Computed values

DFT-r2SCAN run on body-centered cubic Nb finished: mean energy of a set of vacancies = 2.93 eV
DFT-r2SCAN run on Ru3Si2Y(11-21) surface (P6/mmm) finished: work function = 4.52 eV
r2SCAN+rVV10 run on CaEuN2 (C2/m) finished: elongation of the equilibrium shape = 1.03, flatness of the equilibrium shape = 1.2, share of the equilibrium shape on its main form of face = 54 %, mean surface energy of the equilibrium shape = 0.909 J/m², formation energy of a 5 nm particle = -0.904 eV per atom, sphericity of the equilibrium shape = 0.86
DFT-r2SCAN run on CaKO9P3 (P-6c2) finished: depth of the self-trapped hole's level = 2.31 eV, hole self-trapping energy = 0.916 eV
r2SCAN+rVV10 run on MgInAlTe4 (I-4) finished: energy of formation = -0.65 eV/atom
DFT-r2SCAN run on Nb3Se2Ta (C2/m) finished: elongation of the equilibrium shape = 1.65, flatness of the equilibrium shape = 1.38, share of the equilibrium shape on its main form of face = 42 %, mean surface energy of the equilibrium shape = 1.04 J/m², formation energy of a 5 nm particle = -0.430 eV per atom, sphericity of the equilibrium shape = 0.83
DFT-r2SCAN run on wurtzite-stannite Cu2CdGeS4 (Pmn21), (010) surface (remark: on (010), C next to Cu, H to Cu and S) finished: barrier to splitting adsorbed CH4 in r2SCAN = 2.36 eV, barrier to splitting gaseous CH4 in r2SCAN = 2.265 eV, energy of CH4's fragments side by side in r2SCAN = 2.25 eV, transition-state energy for splitting CH4 in r2SCAN = 2.26 eV
DFT-r2SCAN run on As16Be7NaSn8 (I-4) finished: density = 5.04 g/cm³, energy above competing phases = 62 meV/atom, cohesive energy = 3.32 eV/atom, states at Fermi level = 0.15 per eV per atom
the study of a defect (r2SCAN, against HSE06's band edges, with one trapped carrier's self-interaction removed) run on M'-type O4TaY, Sn dopant on a Ta site finished: defect's formation energy in mid-gap, under the growth that favours it = 0.25 eV
r2SCAN+rVV10 run on Ag2CdSiTe4 (I-4), neutral Te vacancy, Te-rich finished: defect formation energy = 2.09 eV
DFT-r2SCAN run on Ti2Ge3 (Fmmm) finished: net moment = 0.00 μB/atom
DFT-r2SCAN run on perovskite LaO3Tm(001) surface finished: surface energy = 1.26 J/m2